1. Ag2CdSiO4 (I-4, no. 82), (100) slab: r²SCAN surface energy 0.62 J/m2
2. YMg4Al7C8 (P3m1), (20-21) surface: r²SCAN surface energy 1.44 J/m2
3. magnesium tantalum nitride (MgTaN2) (P63/mmc, no. 194), (10-10) slab: r²SCAN surface energy 1.73 J/m2
4. In2Sn intermetallic (P-3m1, no. 164), (10-13) slab: r2SCAN+rVV10 surface energy 0.36 J/m2
5. MgCd3Sb2As6 (P1, no. 1), (111) slab: r2SCAN+rVV10 (remark: may be polar) surface energy 0.66 J/m2
6. MoB2S4 (R3m, no. 160), (11-20) slab: r2SCAN+rVV10 surface energy 1.69 J/m2
7. MgAl2Nb4O10 (Pnnm), (010) surface: r²SCAN (remark: may be polar) surface energy 1.17 J/m2
8. fluorite-type copper dialuminide (Fm-3m, no. 225), (111) slab: PBEsol surface energy 1.42 J/m2
9. sodium copper hafnium oxide (NaCu3Hf2O6) (C2/m, no. 12), (110) slab: r²SCAN surface energy 0.88 J/m2
10. Lu5CN4 (P4/nmm, no. 129), (110) slab: r²SCAN surface energy 1.31 J/m2
11. Ga2Te5 (digallium pentatelluride) (P4/mcc, no. 124), (211) slab: r2SCAN+rVV10 surface energy 0.24 J/m2
12. Lu2FeCo3 intermetallic (P4332, no. 212), (210) slab: r²SCAN surface energy 1.90 J/m2
13. Ba2La2HfTi3O10N2 (P1), (1-11) surface: r²SCAN surface energy 1.30 J/m2
14. Ca2Cu9Zn8 intermetallic (R-3m, no. 166), (02-21) slab: r²SCAN surface energy 1.31 J/m2
15. Y3Zn2Al2Ge4As (P2/m), (001) surface: r²SCAN surface energy 0.83 J/m2
16. Cs3Bi2NbV2O12 (Cc, no. 9), (010) slab: r²SCAN surface energy 0.31 J/m2
17. iron beryllium silicide (FeBe2Si3) (I4cm, no. 108), (100) slab, without spin polarization: r²SCAN surface energy 1.84 J/m2
18. lutetium copper zinc arsenide (LuCuZnAs2) (Pnma, no. 62), (102) slab: r²SCAN surface energy 0.76 J/m2
19. RbAgHgTe2 (Pnma), (010) surface: r2SCAN+rVV10 surface energy 0.36 J/m2
20. barium platinum indium arsenide (Ba2PtIn2As3) (P-6m2, no. 187), (10-12) slab: r2SCAN+rVV10 surface energy 0.86 J/m2
21. NdCrB4 (Pbam), (041) surface: r²SCAN surface energy 2.34 J/m2
22. gallium aluminum phosphide (GaAl2P3) (Amm2, no. 38), (100) slab: r²SCAN surface energy 0.80 J/m2
23. scandium nickel sulfide (Sc2NiS) (Cmcm, no. 63), (010) slab, without spin polarization: r²SCAN surface energy 0.56 J/m2
24. TeSe2 (C2, no. 5), (310) slab: r2SCAN+rVV10 surface energy 0.26 J/m2